Computed values

| formula | symmetry | case | theory | remark | formation enthalpy [eV] |
|---|---|---|---|---|---|
| Zr6MnIn2 | P-62m | neutral Zr vacancy (14-fold site), 27-atom cell, from the pure elements | PBEsol | - | 3.09 |
| rhombohedral CuGaSi2O6 | R3 | neutral Cu-on-Ga antisite (CuGa), 40-atom host supercell, chemical potentials taken from the elemental phases | r2SCAN | - | 1.54 |
| orthorhombic chromium diarsenide (CrAs2) | Pnn2 | neutral Cu interstitial defect (Cu_i), 36-atom simulation cell, As-rich chemical potentials | SCAN+rVV10 | doubtful: it includes the strain energy of another functional's geometry | 2.07 |
| triclinic Cd3HgZn2Te6 | P1 | neutral Te vacancy (VTe) (site 2 of 6), 36-atom host supercell, chemical potentials taken from the elemental phases | r²SCAN+rVV10 | - | 2.06 |
| trigonal K3TiNb2O9 | P-3m1 | neutral K vacancy (VK) (site 1 of 2), 30-atom host supercell, chemical potentials taken from the elemental phases | r2SCAN | - | 5.14 |
| tetragonal ScTi2Ga4 | I4/mmm | neutral Ga-on-Sc antisite (GaSc), 28-atom host supercell, chemical potentials taken from the elemental phases | PBEsol | - | 2.59 |
| monoclinic MgSc2HfN4 | P2/m | neutral Sc vacancy (VSc) (site 2 of 2), 32-atom host supercell, chemical potentials taken from the elemental phases | r2SCAN | - | 10.19 |
| Sr3Mn2O7 | I4/mmm | neutral Mn vacancy, 48-atom cell, from the pure elements | r2SCAN | not the ground state | 9.82 |
| La3Ag3In | P-1 | neutral B interstitial, 28-atom cell, from the pure elements | SG4 | doubtful: it includes the strain energy of another functional's geometry | 0.52 |
| tetragonal AgBiOSe | P4/nmm | neutral Se vacancy (VSe), 32-atom host supercell, chemical potentials taken from the elemental phases | r2SCAN | - | 1.82 |
| Co2Ni2InSb | P-6m2 | neutral In vacancy, 36-atom cell, from the pure elements | TM | not the ground state; doubtful: it includes the strain energy of another functional's geometry | 0.10 |
| rhombohedral Pb2Sn2SSe3 | R-3m | neutral S vacancy (VS), 32-atom host supercell, chemical potentials taken from the elemental phases | PET-OMAD-S (machine-learned potential) | - | 1.92 |